Computed values

1. MgFeScO4 (Imma): r2SCAN+U bulk over shear modulus 2.11, longitudinal sound speed 8.38 km/s, transverse sound speed 4.52 km/s, mean sound speed 5.04 km/s, Debye temperature 672 K, minimum lattice thermal conductivity 1.9 W/(m K)
2. PtGeS3 (No. 12): r2SCAN+rVV10 bulk over shear modulus 2.06, longitudinal sound speed 3.03 km/s, transverse sound speed 1.64 km/s, mean sound speed 1.83 km/s, Debye temperature 196 K, minimum lattice thermal conductivity 0.45 W/(m K)
3. BaB2Se4 (I4/m): r²SCAN bulk over shear modulus 3.13, longitudinal sound speed 2.87 km/s, transverse sound speed 1.36 km/s, mean sound speed 1.53 km/s, Debye temperature 157 K, minimum lattice thermal conductivity 0.37 W/(m K)
4. Rh3SrB2 (No. 191): r²SCAN (remark: metallic, and in good metals electrons carry most of the heat) bulk over shear modulus 1.84, longitudinal sound speed 6.29 km/s, transverse sound speed 3.53 km/s, mean sound speed 3.93 km/s, Debye temperature 492 K, minimum lattice thermal conductivity 1.3 W/(m K)